compound & space group & system & theory & remark & result \\
\hline
alpha-Al$_{2}$O$_{3}$ & - & O$_{\mathrm{i}}$–Si$_{\mathrm{Al}}$ complex, charge 0, spin 1/2, about C1 symmetry, nucleus: O with 3 Al at 1.85 to 2.16 Å and 2 O at 1.89 to 2.08 Å, part of the defect and with the most spin & HSE06 hybrid DFT & this charge is never the stable one & isotropic ¹⁷O hyperfine constant A$_{iso}$ -74.1 MHz; ¹⁷O dipolar hyperfine coupling T (A∥ = a$_{iso}$ + 2T) -85.8 MHz; e²qQ/h for ¹⁷O -7.21 MHz; η$_{Q}$ 0.47; site spin magnetisation (Voronoi-cell integration) 0.486 electrons; s-projected spin magnetization within the atom's PAW sphere 0.012 electrons \\
monoclinic HfO2 & P21/c & Y on Hf's site next to Y on Hf's site, charge -1, spin 1/2, about C1 symmetry, nucleus: O with 1 Hf at 2.09 Å and 2 Y at 2.26 to 2.33 Å, with the most spin & r2SCAN on HSE06 geometries & a lower, rearranged state exists; in a test radical the isotropic part was over 25% off the all-electron value & isotropic ¹⁷O hyperfine constant A$_{iso}$ -80.1 MHz; ¹⁷O dipolar hyperfine coupling T (A∥ = a$_{iso}$ + 2T) -105 MHz \\
monoclinic Ga$_{2}$O$_{3}$ & - & Li$_{\mathrm{Ga}}$–Al$_{\mathrm{Ga}}$ complex, charge +1, spin 3/2, on the Ga site with 4 O at a mean 1.84 Å and the Ga site with 6 O at a mean 2.00 Å, about C1 symmetry, nucleus: O with 2 Ga at 1.90 to 2.01 Å and 1 Li at 1.92 Å, 2.97 Å from the atom with the most spin & r2SCAN on HSE06 geometries & the ground state is unsure; in a test radical the isotropic part was over 25% off the all-electron value & isotropic ¹⁷O hyperfine constant A$_{iso}$ -34.4 MHz; ¹⁷O dipolar hyperfine coupling T (A∥ = a$_{iso}$ + 2T) -38.4 MHz \\
m-ZrO$_{2}$ & - & Si$_{\mathrm{Zr}}$–Si$_{\mathrm{Zr}}$ complex, charge -1, spin 1/2, about C1 symmetry, nucleus: O with 4 Zr at 2.14 to 2.29 Å, 3.91 Å from the atom with the most spin & r2SCAN on HSE06 geometries & this charge is never the stable one; in a test radical the isotropic part was over 25% off the all-electron value & isotropic ¹⁷O hyperfine constant A$_{iso}$ -4.79 MHz; ¹⁷O dipolar hyperfine coupling T (A∥ = a$_{iso}$ + 2T) -3.63 MHz \\
ZrHfO$_{4}$ & #7 & Sr$_{\mathrm{Hf}}$–N$_{\mathrm{O}}$ complex, polar orthorhombic phase, Hf and Zr in alternate (001) planes, charge +2, spin 1/2, on the O site with 2 Hf and 1 Zr at a mean 2.11 Å, about C1 symmetry, nucleus: O with 2 Zr at 2.03 to 2.17 Å and 1 Hf at 2.14 Å, 2.59 Å from the atom with the most spin & r2SCAN on HSE06 geometries & in a test radical the isotropic part was over 25% off the all-electron value & isotropic ¹⁷O hyperfine constant A$_{iso}$ -2.33 MHz; ¹⁷O dipolar hyperfine coupling T (A∥ = a$_{iso}$ + 2T) -2.00 MHz \\
alpha-quartz GeO2 & P3121 & Al on Ge's site next to N on O's site, charge +1, spin 1/2, about C1 symmetry, nucleus: O with 1 N at 1.33 Å and 1 Ge at 1.88 Å, part of the defect, 1.33 Å from the atom with the most spin & HSE06 hybrid DFT & - & isotropic ¹⁷O hyperfine constant A$_{iso}$ -34.7 MHz; ¹⁷O dipolar hyperfine coupling T (A∥ = a$_{iso}$ + 2T) -51.8 MHz; e²qQ/h for ¹⁷O -12.5 MHz; η$_{Q}$ 0.23; site spin magnetisation (Voronoi-cell integration) 0.287 electrons; s-projected spin magnetization within the atom's PAW sphere 0.006 electrons \\